Formula & Symmetry & Case & Functional & Result & expt. \\
\hline
ordered VS$_{1.25}$Se$_{0.5}$Te$_{0.25}$ & P3m1 & - & HSE06+D3(BJ) & maximum local spin moment 1.272 μ_B & - \\
hexagonal WO$_{3}$ & P6/mmm & +2% biaxial (11$\bar{2}$0) strain at constant perpendicular cell length & DFT (LDA) & m$_{e}$* 0.23 m0 & unstrained WO3 (P21/c): electron mass = 0.9 m_e (298 K, approximate value) \\
Zr$_{10}$MnW & P$\bar{1}$ & - & DFT-PBEsol & elastic Debye temperature θ$_{D}$ 265.5 K & - \\
Y4Sb3Se & Pmm2 & - & DFT-HSE06 & DOS near E$_{F}$ (about ±0.2 eV) 0.252 states/eV per atom & - \\
Ti$_{3}$Nb$_{3}$Pt$_{2}$ & R32 & - & MS0 & reflectance (589 nm) 69.44 %; n at 589 nm 3.367; imaginary part of the refractive index at 589 nm 5.000; n at 193 nm 1.449; imaginary part of the refractive index at 193 nm 2.552 & - \\
ordered Ga$_{0.5}$Al$_{0.5}$P$_{0.5}$As$_{0.5}$ & Pmm2 & - & DFT-HSE06 & calculated E$_{gap}$ 1.9 eV & - \\
C$_{5}$H$_{9}$NO$_{3}$S & P1 & - & r2SCAN+D3(BJ) & reciprocal of the direction-averaged inverse hole effective mass 3.493 m0 & - \\
AgCoCl$_{3}$ & Cmc2$_{1}$ & - & HSE06+D3(BJ) & net magnetic moment μ 0.6 Bohr magnetons per atom & - \\
YbPt$_{5}$ & P6/mmm & uniaxial strain ε = +1.6% along [0001] & DFT-r2SCAN & V/N 18 A^3/atom & - \\
TiAu$_{4}$ & I4/m & +2% biaxial (001) strain at constant perpendicular cell length & DFT-r2SCAN & avg. NN distance r$_{NN}$ 2.831 angstrom; min. Au–1NN distance 2.822 angstrom; longest Au–X distance (X = first-shell neighbor) 3.114 angstrom & - \\
CO$_{2}$ & Pnma & at p = 3 GPa & HSE06+D3 & calculated direct gap E$_{g}$,dir 8.693 eV & - \\
AlB$_{2}$P$_{2}$Sb & P3m1 & - & PET-OMAD-S (machine-learned potential) & formation enthalpy 0.0 eV/atom & - \\